Computed values

- TiN(111) where the next N layer is entirely NH, reaction N-H* + TiF4 → N-TiF3* + HF (first ligand exchange), 0.93 nm² simulation cell: RPBE//r²SCAN+rVV10 (remark: r2SCAN+rVV10 missed its lab check on barriers; a higher saddle may lie on the way; the saddle covers only a later part of the step; the saddle covers only part of the step) reverse barrier (from the adsorbed products) 0.16 eV
- hydroxylated Al₂O₃(0001) of the α phase, with 15.3 bridging OH groups per nm², reaction O-H* + Ga(NMe2)3 → O-Ga(NMe2)2* + HNMe2 (first ligand exchange), computational cell spanning 1.37 nm^2: RPBE//r²SCAN+rVV10 (remark: r2SCAN+rVV10 missed its lab check on barriers; a lower path may exist; other bonds change too) reverse barrier (from the adsorbed products) 0.53 eV, overall barrier (largest rise from any state to a later one, desorption included) 1.19 eV
- H-covered Ge(111) with one adatom bound to each topmost Ge, etch step (*Ge)GeF3 + HF(g) → *GeH + GeF4(g) (HF breaking the last Ge-Ge back bond; once the site has reacted with 2 HF), lateral cell size: 1.25 nm²: RPBE//r²SCAN+rVV10 (remark: r2SCAN+rVV10 missed its lab check on barriers; a barrierless path may exist; may include the relief of strain in an etched pit; other bonds change too) reverse barrier (from the adsorbed products) 1.12 eV
- bare tetragonal W2N(001), of the β-Mo2N type, etch step *NH + HF(g) → F (on 1 W) + *NH-H (HF splitting its H-F bond; once the site has reacted with 1 HF), in-plane supercell area: 1.46 nm2: rev-vdW-DF2//r²SCAN+rVV10 (remark: not checked against measurements; a higher saddle may lie on the way; its electronic state is in doubt; the saddle covers only a later part of the step; the saddle covers only part of the step; the surface is metastable, as it has a lower form) reverse barrier 1.56 eV
- hydroxylated α-quartz SiO₂(0001) with 9.7 geminal silanols per nm², etch step (*O)2SiF2 + HF(g) + NH3(g) → (*O)SiF3 + *OH + NH3(g) (HF breaking the Si-O back bond, with NH3 as the proton's relay), in-plane supercell area: 1.44 nm2: RPBE//r²SCAN+rVV10 (remark: r2SCAN+rVV10 missed its lab check on barriers; a barrierless path may exist; a higher saddle may lie on the way; the saddle covers only a later part of the step; the saddle covers only part of the step) reverse barrier (from the adsorbed products) 0.35 eV
- NH₂/NH-terminated β-Si₃N₄(0001) (6.0 NH₂/nm², 6.0 NH/nm²), etch step (*N)2(*NH)Ti(NH2) + HCl(g) → (*N)2(*NH)TiCl + NH3(g) (HCl replacing NH2; Ti in place of the reacting Si atom), lateral cell size: 1.50 nm²: r²SCAN+rVV10 (remark: this method missed its lab check on barriers; a higher saddle may lie on the way; the saddle covers only a later part of the step; the saddle covers only part of the step) reverse barrier (from the adsorbed products) 0.12 eV
- AlN(101̄0) surface passivated with one fluorine atom on every top-layer aluminum and one hydrogen atom on every top-layer nitrogen, etch step *Al + *NH2 + HBr(g) → *Al-Br + NH3(g) (HBr turning NH2 into NH3; once the site has reacted with 1 HBr), lateral cell size: 0.93 nm²: r²SCAN+rVV10 (remark: not checked against measurements; a higher saddle may lie on the way; a lower path may exist; includes the relief of any strain from the step before; the reference surface relaxed to a lower form; the saddle covers only a later part of the step; the saddle covers only part of the step) reverse barrier (from the adsorbed products) 0.09 eV
- Si DB with three C nearest neighbours near the interface of SiO₂/4H-SiC, polar faces, 0.8 Å into the 4H-SiC from interface 1, the Si face, (0001), of 4H-SiC against SiO2, total charge 0, reaction: Si-H + H′2 → Si-H′ + HH′: HSE06 (remark: one path at one site in one model; an end point may not be fully relaxed; the products have a lower arrangement; this method missed its lab check) reverse barrier 2.70 eV
- near-interface Si dangling bond backed by three O, SiO₂ on Si₀.₅Ge₀.₅(001) strained to Si, 3.6 Å into the amorphous SiO2 from interface 2, total charge 0, reaction: Si-H + HCl → Si-Cl + H2: r²SCAN+rVV10 (remark: one path at one site in one model; the products have a lower arrangement; not checked against measurements) reverse barrier 2.08 eV, reaction energy (final less initial state) -0.51 eV
- β-Ga₂O₃(010), bare, reaction H2 → H* + H* (dissociative adsorption), 1.37 nm² simulation cell: r²SCAN+rVV10 (remark: this method missed its lab check on barriers; a product with both H on O may be much lower) reverse barrier 0.85 eV
- pristine Ti(0001) surface, reaction AlMe3 → AlMe2* + Me* (dissociative adsorption), 1.19 nm² simulation cell: r²SCAN+rVV10 (remark: this method missed its lab check on barriers; other bonds change too; r2SCAN+rVV10's magnetism here may be an artefact) reverse barrier 1.38 eV
- Si₀.₅Ge₀.₅(100) (2×1) reconstruction with one Cl on each atom of the dimers, etch step (*Si)GeCl3 + Cl(g) → *Si• + GeCl4(g) (Cl• breaking the last Ge-Si back bond, from the Ge side; once the site has reacted with 2 Cl2), initial bond lengths at one Ge site: Ge–Cl 2.17, 2.17, 2.17 Å, Ge–Si 2.52 Å, cell area 1.22 nm²: rev-vdW-DF2//r²SCAN+rVV10 (remark: r2SCAN+rVV10 missed its lab check on barriers; includes the strain of a crowded layer; its electronic state is in doubt; one random arrangement of the alloy; semilocal DFT tends to lower or remove radicals' barriers) reverse barrier (from the adsorbed products) 3.26 eV
- Ta(110) with a terrace F coverage of 3.3 nm⁻², etch step *TaOF + *F → TaOF2(g) (the Ta is an adatom, and takes F from the terrace), in-plane supercell area: 1.23 nm2: r²SCAN+rVV10 (remark: not checked against measurements; its electronic state is in doubt) reverse barrier (from the adsorbed products) 0.03 eV
- monolayer MoS2, with one top S in 16 missing, reaction TiCl4 → TiCl3* + Cl* (dissociative adsorption), 1.40 nm² simulation cell: RPBE//r²SCAN+rVV10 (remark: r2SCAN+rVV10 missed its lab check on barriers; a spin crossing wasn't calculated; its electronic state is in doubt; the saddle may be that of another motion) reverse barrier 0.01 eV
- bare (110)-oriented GaP substrate, etch step *PH2 + *PH → *P + PH3(g) (PH3 forming from PH2 and a neighbouring PH; once the site has reacted with 3 HCl), lateral cell size: 1.25 nm²: RPBE//r²SCAN+rVV10 (remark: not checked against measurements; the initial surface may have a lower form; the product's form varies between like surfaces) reverse barrier (from the adsorbed products) 0.57 eV
- near-interface Ge dangling bond backed by three Ge, GeO₂ on Ge(001), 1.5 Å into the Ge from interface 2, total charge 0, reaction: Ge-H + HF → Ge-F + H2: HSE06 (remark: one path at one site in one model; not checked against measurements) reverse barrier 1.65 eV